Calculated properties

Crystal & System & Theory & Remark & Result \\
\hline
gas-phase dissociation SiMe3(NHMe) → SiMe3 + NHMe & - & PBE0-D3(BJ)//ωB97X-D3(BJ) & not checked against measurements & D_0 4.12 eV \\
Al/F co-substituted polar orthorhombic Hf0.5Zr0.5O2, Al at 3.12% of the cation sublattice and F at 1.56% of the anion sublattice & zero stress, single Zr16Hf15AlO63F SQS cell, homogeneous polarization switching with polar and spacer layers interchanged & r2SCAN+rVV10 & this method missed its lab check; another path to the same state is lower; real films switch at far lower fields & intrinsic switching field from the maximum slope of the energy path, forward 15.5 MV/cm; intrinsic coercive field from max. dE/dP along the path, backward switching 13.3 MV/cm \\